First-principles data

ZnSnN2 (space group P-6m2), neutral H interstitial, 32-atom supercell / GGA-PBE / density of states within about 0.4 eV of the Fermi energy: 0.051 states/eV per atom
TiNiSi2 (space group P4/mmm) / GGA-PBE / density of states within about 0.4 eV of the Fermi energy: 0.526 states/eV per atom
W2B (space group I4/mcm), Ti substitutional on W, 1-in-16 doping, with -2% equibiaxial strain parallel to (001) / BLYP / density of states within about 0.4 eV of the Fermi energy: 0.522 states/eV per atom
C14 HfCr2 / GGA-PBEsol / density of states within about 0.4 eV of the Fermi energy: 0.837 states/eV per atom
nisbite (NiSb2), neutral native Sb interstitial, 24-atom supercell / MS2 / density of states within about 0.4 eV of the Fermi energy: 0.463 states/eV per atom
TaCo2Ni (space group R-3m) / r²SCAN / density of states within about 0.4 eV of the Fermi energy: 0.511 states/eV per atom / near-E_F spin polarization: -43.40 % / maximum spin magnetic moment on a single atom: 0.678 μ_B
γ-Ta5Si3 / r²SCAN / density of states within about 0.4 eV of the Fermi energy: 0.575 states/eV per atom
ordered Hf0.5Ti0.5C (space group P4/mmm), W substitutional on Ti, substitution level 1/8 / AM05 / density of states within about 0.4 eV of the Fermi energy: 0.203 states/eV per atom